Calculated properties

crystal  symmetry  case  functional  remark  result
La₃Cu₄SbO₄S₂Se₂  I4mm  -  vdW-DF-cx  -  directionally averaged hole effective mass (harmonic mean) 1.124 m_e
SnNbCa  I4/mmm  -  PBEsol  -  c33 105.7 GPa; c44 44.02 GPa; ν_VRH 0.344
NiTaHf₂  P4/mmm  -  rev-vdW-DF2  doubtful: it includes the strain energy of another functional's geometry  enthalpy of formation -0.19 eV atom⁻¹
Al₆P₃As₂Sb  Cm  V_{As}⁰ center (site 1 of 2), vs. pure elements, 36 atoms/cell  r²SCAN  -  ΔE_f 4.16 eV
Ge2SbPTe6  Pm  -  HSE06  doubtful: it includes the strain energy of another functional's geometry  GeSbTe₃–GePTe₃ mixing energy (P21/m endmembers as reference) 13.96 meV atom⁻¹
AlZn₂Ba (112̄0) surface  R3m  4.3 Å thick film  HSE06  doubtful  D(E) averaged from about 0.2 eV below to about 0.2 eV above E_F 0.512 states/eV per atom
NiWSi  -  (001)-oriented film, roughly 10 angstroms thick, using the ordered phase's crystallographic axes, outermost tungsten atoms replaced by molybdenum  HSEsol  -  D(E) averaged from about 0.2 eV below to about 0.2 eV above E_F 0.419 states/eV per atom
Ga₈TeSe₅S₂  P1  Cd_{Ga} center (site 6 of 8), 1-in-16 replacement  rVV10  doubtful: the moment doesn't fit the electron count, so bands are partly filled on this k-mesh  total spin moment per cell 0.534 μB; maximum atom-resolved spin moment 0.035 μB
Al₂MgO₄  I4₁/amd  Cr_{Mg} center, 1-in-4 replacement  r²SCAN  -  cell parameter a 5.712 angstrom; c-axis lattice parameter 8.172 angstrom; avg. dopant–NN distance (4 neighbors) 1.998 angstrom; volumetric strain based on volume per atom 1.157 %
Rb₂I₂Cl₁₁F  Cm  far configuration  HSE06  doubtful: it includes the strain energy of another functional's geometry  energy of the pair relative to the two isolated defects -0.077 eV
Sc6PtTe2  P-62m  (10-10) surface, 13.4 Å film  HSE12  -  vacuum work function 3.34 eV
Al₁₀Ni₄LuGd  C2/m  -  PBEsol  -  mass per unit volume 5.457 g cm⁻³; ⟨d_NN⟩ 2.432 angstrom; cell parameter a 8.059 angstrom; b-axis lattice constant 9.330 angstrom; c-axis lattice parameter 7.714 angstrom; ∠(a, c) of the conventional cell 118.6 deg
Pd₈Pt₄Ba  C2/m  -  r²SCAN  -  D(E) averaged from about 0.4 eV below to about 0.4 eV above E_F 1.143 states/eV per atom
Ni₃IrGeSi₃  R3  -  r²SCAN  -  volume per atom 12.1 Å³ per atom
Ga₃ZnZr₂  R3̄m  V_{Zr}⁰ center, cell size N_atoms = 24  PBEsol  -  D(E) averaged from about 0.4 eV below to about 0.4 eV above E_F 0.445 states/eV per atom
HfTi4Al2C3  R3m  Mn substituting for Hf, 1 in 4  PBEsol  -  substitution energy E_sub 1.21 eV